titanium–ligand bond scission Ti(CH3CH(CH3)O)* → Ti* + CH3CH(CH3)O* on Si/Ti-terminated Ti5Si3(0001) by harmonic transition-state theory on rev-vdW-DF2 (remark: this method missed its lab check on barriers; the program warned about an electronic state) → log10 of the forward rate coefficient in s⁻¹ at 200 °C 5.2, log10 of the forward rate coefficient in s⁻¹ at 300 °C 6.5, log10 of the forward rate coefficient in s⁻¹ at 400 °C 7.4, log10 of the reverse reaction rate per site in s⁻¹ at unit coverages and 300 °C 2.2
surface reaction SiHCl3* → SiCl3* + H* over PtSi(011), Si-terminated, axes b < a < c, with a preadsorbed F density of 5.1 per nm², 1.58 nm² cell by harmonic transition-state theory on RPBE//rev-vdW-DF2 (remark: may be too fast, as any rise to the separated fragments isn't counted) → log10 γ (reaction probability per gas-phase collision with the surface, no blocking by the layer, 300 °C) -18.4
tantalum nitride (TaN) (space group P-6m2, #187), cleavage along a (10-10) plane doped with Mn at Ta sites, WC-type structure, 2.95 Mn per nm² or 1 per 4 primitive cells of the plane, neutral cell, cut between atomic planes 1.70 Å apart, with N outermost on one side and Ta on the other by RPBE on rescaled r2SCAN geometries (remark: not checked against measurements; may be of another magnetic state) → change in the work of rigid separation from the pure host value, per manganese atom -2.09 eV, peak cohesive stress in unrelaxed cleavage, approximated by the stress at r2SCAN's peak-stress opening 44.2 GPa, peak traction change Δσ_max/σ_max,0 relative to the pure crystal (estimated at the r²SCAN peak opening) -20.1 %
aqueous Si(NH2)3-OSiH3 + H3PO4 + H3O⁺ reaction (Si–O cleavage, silicon oxynitride cluster model), 3 further explicit waters, etchant at 1 mol/L, its parts already together, associative path by ωB97M-V/SMD//B3LYP-D4 (remark: this method missed its lab check; probably overstates the barrier, as another protonated group would leave first) → Gibbs free energy barrier at 25 °C (largest rise from the reactants or any preceding minimum) 76.7 kJ mol⁻¹, log10 of the Eyring rate constant per bond (s⁻¹) at 25 °C and 1 M preassociated etchant -0.6